Computed values

the aqueous cleavage of the Ga-Sb bond of Ga(OH)2(H2O)-SbH2 (a cluster model of GaSb) by water, 3 further explicit waters, in pure water, hydrolysis by r2SCAN-D4/SMD//B3LYP-D4 (remark: this method missed its lab check; the metal has fewer neighbors than in many solids, so may react far more easily than its film; the metal may hold too few waters; ωB97M-V's barriers on metals are below measured ones) => Δ‡G at 25 °C (greatest increase from the reactants or any preceding local minimum) 93.7 kJ mol⁻¹, log₁₀(k<sub>TST</sub>/s⁻¹) per bond (pure H₂O, 25 °C) -3.6
gas-phase dissociation SiH2(nPr) → SiH(nPr) + H by r2SCAN-D4//ωB97X-D3(BJ) (remark: not checked against measurements) => energy required to break the bond at T = 0 K 3.11 eV
Ru(0001) slab with H adatoms in threefold fcc sites at full monolayer coverage, N atom (in NH2; bonded to 2 H, and to 2 Ru of the surface) of reacted NH (turned into NH2 (with H from the slab, on Ru)), adsorbate coverage of 0.99 per nm² by RPBE ΔSCF on r2SCAN+rVV10 geometries (remark: other products may be lower) => binding energy of the N 1s photoemission line (zero at the Fermi level, calibrated using one measured line) 398.18 eV
amorphous InGaZnO4, O atom (neighbours Ga at 2.04 Å (which has 5 O), In at 2.05 Å (5 O), In at 2.18 Å (6 O); 2.61 Å from the defect) at interstitial H (charge -1; as H on metal; nearest metals Zn at 1.7 Å, Zn at 1.7 Å, In at 2.6 Å, Ga at 3.3 Å and Zn at 3.3 Å) by LAK ΔSCF on r2SCAN geometries (remark: not checked against measurements; a learned potential made the glass; usually not the lowest form at this charge; without the cell's charged background, about 0.2 eV higher per unit of positive charge) => ΔBE(O 1s) relative to the O mean in the defect-free film -0.80 eV
Si(111), with one H on each top Si atom, etch step (*Si)3Si(NH2) + HCl(g) → (*Si)2SiCl(NH2) + *SiH (HCl breaking the Si-Si back bond), 1.15 nm² cell by r2SCAN+rVV10 => equilibrium length of the product's new Si-Cl bond 2.10 angstrom, equilibrium length of the product's new Si-H bond 1.49 angstrom
bare Si(100), with buckled dimers (p(2×2)) versus amorphous Si3N4 with 4.3 NH2 and 4.3 NH per nm², initial uptake of GeH4 with no inhibitor, gas-phase precursor at a pressure of 10 Pa by transition-state theory on HSE06-D3(BJ)//r2SCAN+rVV10 (no better than guessing on published processes) (remark: r2SCAN+rVV10 missed its lab check on sticking probabilities; first steps on ideal surfaces, not a film's selectivity; one patch of a glass that a learned potential made; the limits are for a further step that takes 1 s or no time; the slab has a lower form; this approach missed its lab check on selectivity; uptake on bare Si may be too low) => lower bound on log10 of the ratio of the uptake rate on bare Si to that on Si<sub>3</sub>N<sub>4</sub> at 400 °C 6.3, lower bound on log10 of the ratio of the uptake rate on bare Si to that on Si<sub>3</sub>N<sub>4</sub> at 500 °C 5.5, lower bound on log10 of the ratio of the uptake rate on bare Si to that on Si<sub>3</sub>N<sub>4</sub> at 600 °C 4.5, upper bound on log10 of the ratio of the uptake rate on bare Si to that on Si<sub>3</sub>N<sub>4</sub> at 400 °C 13.1, upper bound on log10 of the ratio of the uptake rate on bare Si to that on Si<sub>3</sub>N<sub>4</sub> at 500 °C 11.5, upper bound on log10 of the ratio of the uptake rate on bare Si to that on Si<sub>3</sub>N<sub>4</sub> at 600 °C 9.9
polar orthorhombic (Pca21) Hf0.5Zr0.5O2 with Gd on 6.25% of the cation sites and compensating vacancies on 1.56% of the O sites, (001) film at 0% biaxial strain, one quasi-random Hf15Zr15Gd2O63 cell, uniform polarization reversal with oxygen crossing the cation planes, through Pbcm by r2SCAN+rVV10 => mean anion displacement relative to the cations 0.704 angstrom, effective charge of an anion over its travel -2.03 e
a-In–Ga–Zn–O with cation ratio In:Ga:Zn = 3:1:1, O atom (bonded to 2 In and 2 Zn; 2.83 Å from the defect) at interstitial H (charge -1; as H on metal; nearest metals In at 1.8 Å, Ga at 1.9 Å, In at 2.8 Å, In at 3.0 Å and In at 3.2 Å) by r2SCAN meta-GGA (remark: not checked against measurements; a learned potential made the glass; usually not the lowest form at this charge; without the cell's charged background, about 0.2 eV higher per unit of positive charge; with the core hole its sign may differ) => ΔE<sub>B</sub>(O 1s, initial state) with respect to the pristine-film O average -0.50 eV, defect-induced initial-state shift in the O 1s binding energy of the same atom -0.03 eV
Mo(N(CH<sub>3</sub>)<sub>2</sub>)* → Mo* + N(CH<sub>3</sub>)<sub>2</sub>* on Mo(321) by optB88-vdW//rev-vdW-DF2 (remark: this method puts whole depositions too far uphill) => reaction energy with each species adsorbed separately -0.38 eV
amorphous In-Zn oxide (In:Zn = 1:1), Zn atom (neighbours O at 1.96, 1.97, 1.97 and 1.98 Å; nearest metal In at 2.94 Å; 2.2 Å from the defect) at an O vacancy (charge +2; the missing O was bonded to 2 In and 1 Zn; nearest metals In at 2.1 Å, Zn at 2.2 Å, In at 2.3 Å, Zn at 2.9 Å and In at 2.9 Å) by LAK ΔSCF on r2SCAN geometries (remark: not checked against measurements; a learned potential made the glass; without the cell's charged background, about 0.2 eV higher per unit of positive charge) => ΔBE(Zn 2p) relative to the Zn mean in the defect-free film 0.22 eV
CsC<sub>8</sub> [P6/mmm], structure optimized with r2SCAN by r2SCAN meta-GGA => resistivity–mean free path product for transport along a, constant-λ approximation 15.4 ×10⁻¹⁶ Ω m², ρ₀λ product along c (constant mean free path approximation) 177 ×10⁻¹⁶ Ω m², ρ<sub>0λ</sub> from the directionally averaged conductivity in the constant-mean-free-path approximation 22.1 ×10⁻¹⁶ Ω m²
a-In–Ga–Zn–O with cation ratio In:Ga:Zn = 2:1:1, O atom (bonded to 2 In, 1 Ga and 1 Zn; to 1 In, 1 Ga and 1 Zn without the defect; 2.54 Å from the defect) at an O vacancy holding one H (charge -1; as H on metal; the missing O was bonded to 1 In, 1 Ga and 1 Zn; nearest metals In at 2.2 Å, In at 2.6 Å, Ga at 3.3 Å, Zn at 3.6 Å and Ga at 3.8 Å) by HSE06 on r2SCAN geometries (remark: such values missed their lab check; a learned potential made the glass; it may ionize in a larger cell; metals trap two of the electrons, and in HSE06 such forms are almost never as stable as charge +1; includes a lasting rearrangement of the glass) => ¹⁷O quadrupolar coupling constant C_Q -3.52 MHz
Sn adatom on free-standing 1H-MoS<sub>2</sub> monolayer with a θ = 21.8° 5-7 tilt GB featuring S-S bonds by HSE06+rVV10 on r2SCAN+rVV10 geometries (remark: the same calculation in r2SCAN+rVV10 missed its lab check; the top is a crossing of two electronic states) => E<sub>TS</sub> − E<sub>free</sub> atom for penetration through the sheet -1.20 eV, energy at the through-sheet saddle point with respect to an adatom on the defect-free sheet -0.04 eV
reaction Al(EtCp)Cl* → AlCl* + (EtCp)* on Al/Ir-terminated IrAl(110) by rev-vdW-DF2 (remark: this method missed its lab check) => forward barrier E<sub>a</sub>,fwd, referenced to the adsorbed reactant 0.27 eV
Ir [Fm-3m], Se substituting for Ir at the unstable stacking fault for 1/6[11-2] slip on (111) by PBEsol on r2SCAN geometries (remark: not checked against measurements) => ΔE<sub>seg</sub> (site adjacent to the fault plane, nearest position, negative = segregation favored) -0.502 eV
α-quartz SiO<sub>2</sub>, fluorine–phosphorus defect pair (FO–PSi), charge -1, spin 1/2, about C1 symmetry, nucleus: P with 3 O at 1.62 to 1.74 Å and 1 Si at 2.47 Å, part of the defect and with the most spin by PBEsol on HSE06 geometries (remark: this charge is never the stable one) => N↑ − N↓ in the atom's Voronoi cell 0.387 electrons
YCu<sub>2</sub>Si<sub>2</sub> [I4/mmm] by RPBE + Boltzmann transport (remark: the same calculation in r2SCAN missed its lab check) => phonon-limited electron mean free path at 295 K along the a axis, calculated as ρλ divided by the phonon-limited resistivity 16.5 nm, phonon-limited electron mean free path at 295 K along the c axis, calculated as ρλ divided by the phonon-limited resistivity 13.7 nm, current-weighted electron mean free path along the a axis at 295 K 17.5 nm, current-weighted electron MFP along c at 295 K 14.5 nm
N<sub>2</sub> adsorbed on the Pt(111) surface by rev-vdW-DF2 (remark: this method missed its lab check on binding energies) => adsorption Gibbs free energy ΔG<sub>ads</sub>(T, p) at T = 200 °C and p = 10 Pa, harmonic approximation 0.77 eV, adsorption Gibbs free energy ΔG<sub>ads</sub>(T, p) at T = 300 °C and p = 10 Pa, harmonic approximation 0.99 eV, adsorption Gibbs free energy ΔG<sub>ads</sub>(T, p) at T = 400 °C and p = 10 Pa, harmonic approximation 1.20 eV
gas-phase dissociative electron attachment e⁻ + AlMe2(OPh) → AlMe2 + OPh⁻ by r2SCAN-D4//ωB97X-D3(BJ) (remark: not checked against measurements) => thermodynamic threshold energy at 0 K 1.97 eV
near-interface V_O at Si(001)/SiO<sub>2</sub>, interface model 3, distance to interface 1 = 2.7 Å, in a-SiO<sub>2</sub>, Si coordination number 2 by HSE06 hybrid DFT (remark: one site in one model; shallow levels aren't counted) => thermodynamically stable charge state across the entire band gap of Si 0.00 e
ion-pair process e⁻ + SnF<sub>2</sub>(NH<sub>2</sub>) → [SnF<sub>2</sub>]⁻ + [NH<sub>2</sub>]⁺ + e⁻ (gas phase) by ωB97M-V//ωB97X-D3(BJ) (remark: not checked against measurements) => thermodynamic threshold energy at 0 K 11.07 eV
a-In–Ga–Zn–O with cation ratio In:Ga:Zn = 2:1:2, O atom (bonded to 4 In; 3.43 Å from the defect) at an O vacancy holding two H (charge 0; as two H on metals; the missing O was bonded to 2 In, 1 Ga and 1 Zn; nearest metals Zn at 1.9 Å, In at 2.2 Å, Ga at 2.3 Å, In at 2.6 Å and Zn at 3.1 Å) by LAK on r2SCAN geometries (remark: such values missed their lab check; a learned potential made the glass; includes a lasting rearrangement of the glass) => ¹⁷O quadrupolar coupling constant C_Q -0.78 MHz
a-In–Ga–Zn–O with cation ratio In:Ga:Zn = 1:2:1, Zn atom (neighbours O at 1.87, 1.91 and 2.01 Å; nearest metal Ga at 3.11 Å; 2.41 Å from the defect) at an O vacancy (charge +1; the missing O was bonded to 1 In, 2 Ga and 1 Zn; nearest metals Ga at 1.8 Å, In at 2.4 Å, Ga at 2.4 Å, Zn at 2.4 Å and Ga at 3.5 Å) by HSE06 on r2SCAN geometries (remark: not checked against measurements; a learned potential made the glass; the isotropic part lacks core polarization; this form is never the stable one in HSE06) => isotropic value of the ⁶⁷Zn hyperfine A tensor 13.4 MHz, principal ⁶⁷Zn HFCC (smallest in magnitude) 11.1 MHz, principal ⁶⁷Zn hyperfine coupling constant of intermediate magnitude 11.9 MHz, ⁶⁷Zn hyperfine tensor eigenvalue of greatest magnitude 17.2 MHz
a-Ta<sub>2</sub>O<sub>5</sub> with an OH site density of 4.7 sites/nm², tricarbonyl(trimethylenemethane)ruthenium adsorbed on a full inhibitor layer of aniline (bound by aniline + OH* → C6H6N* + H2O; 3.9 per nm²), less one molecule per cell,, 1.27 nm² supercell by r2SCAN+rVV10 (remark: one patch of a glass that a learned potential made; the slab has a lower form) => minimum interatomic distance between H of the adsorbed molecule and O of the substrate surface 2.36 angstrom, height of the precursor's Ru relative to the undisturbed layer's topmost non-H atom 1.3 angstrom, Bader charge of the adsorbate -0.02 e
gaseous SiH3(iPr-amd), name: (N,N'-diisopropylacetamidinato)silane by r2SCAN-D4//ωB97X-D3(BJ) (remark: not checked against measurements; the ion is at best metastable; a dipole-bound anion wouldn't show in this basis) => adiabatic electron affinity -0.53 eV
a shorted capacitor of tetragonal (P4mm) BaTiO3 (001) between Pt(001) electrodes, 17 cation planes thick, ending in TiO2, at -2% biaxial strain, fcc Pt strained to fit the film, abrupt single-domain model by r2SCAN+rVV10 (remark: not checked against measurements; carriers spilled into the film in r2SCAN+rVV10, so barriers and fields reflect a pinned band edge, not the interface) => out-of-plane zero-field polarization of the structure at the film center 39.4 μC/cm²
amorphous In-Ga oxide (In:Ga = 1:2), O atom (bonded to 1 In and 2 Ga; 3.15 Å from the defect) at an O vacancy holding two H (charge 0; as two H on metals; the missing O was bonded to 1 In and 2 Ga; nearest metals Ga at 1.9 Å, In at 2.4 Å, In at 3.1 Å, Ga at 3.3 Å and Ga at 3.4 Å) by HSE06 on r2SCAN geometries (remark: such values missed their lab check; a learned potential made the glass; includes a lasting rearrangement of the glass) => ¹⁷O quadrupolar coupling constant C_Q -4.65 MHz
perovskite SrTiO<sub>3</sub> with 2 Y substituting for Sr and 1 Sr vacancy per 8 formula units, lowest arrangement found, stress-free, space group Pmm2, pseudocubic axes a ≤ b ≤ c by DFT-LDA (remark: not checked against measurements; omits the quantum motion that keeps real SrTiO3 non-polar; includes local shifts around the defects) => average a-axis polar displacement of titanium atoms 0.000 angstrom, mean polar off-centring of titanium along the b axis 0.000 angstrom, mean Ti polar displacement along the c axis 0.172 angstrom
gaseous OsMe2⁺, quartet, cation of: dimethylosmium by ωB97X-D3(BJ) => centre-to-ligand Os–C distance 1.994 angstrom, C–Os–C angle 108 deg
Ru<sub>2</sub>Si [Pnma], Si excess of 0.2 at.% by PBEsol + transition-state theory with r2SCAN vibrations (remark: the same calculation in r2SCAN missed its lab check on diffusion in compounds; a lower path may exist) => activation energy for net-transport (non-tracer) diffusion of whole formula units along the c axis at 300 °C 3.31 eV, log10[D<sub>f</sub>.u. (cm² s⁻¹)] for net mass transport, not tracer diffusion, at 100 °C, ∥ c -46.6, log10[D<sub>f</sub>.u. (cm² s⁻¹)] for net mass transport, not tracer diffusion, at 300 °C, ∥ c -31.0, log10[D<sub>f</sub>.u. (cm² s⁻¹)] for net mass transport, not tracer diffusion, at 400 °C, ∥ c -26.7
amorphous Ga2O3, Ga atom (neighbours O at 1.86, 1.96, 1.97, 2.03, 2.13 and 2.22 Å; nearest metal Ga at 2.93 Å; 3.04 Å from the defect) at interstitial H (charge 0; as H on metal; nearest metals Ga at 1.8 Å, Ga at 2.3 Å, Ga at 2.7 Å, Ga at 3.0 Å and Ga at 3.0 Å) by r2SCAN meta-GGA (remark: a learned potential made the glass; this form is never the stable one in HSE06) => local s spin magnetization inside the PAW sphere -0.001 electrons, p-projected spin density integrated over the atomic PAW sphere -0.001 electrons, spin-up minus spin-down d occupation in the atom's PAW sphere 0.000 electrons
non-crystalline Ga-Zn oxide of metal composition Ga:Zn = 1:5, O atom (bonded to 2 Ga and 1 Zn; 3.15 Å from the defect) at an O vacancy holding one H (charge -1; as H on metal; the missing O was bonded to 1 Ga and 3 Zn; nearest metals Zn at 1.4 Å, Zn at 1.9 Å, Zn at 2.0 Å, Ga at 2.3 Å and Zn at 3.3 Å) by r2SCAN meta-GGA (remark: not checked against measurements; a learned potential made the glass; it may ionize in a larger cell; metals trap two of the electrons, and in HSE06 such forms are almost never as stable as charge +1; without the cell's charged background, about 0.2 eV higher per unit of positive charge; with the core hole its sign may differ) => ΔE<sub>B</sub>(O 1s, initial state) with respect to the pristine-film O average -0.03 eV, defect-induced initial-state shift in the O 1s binding energy of the same atom -0.03 eV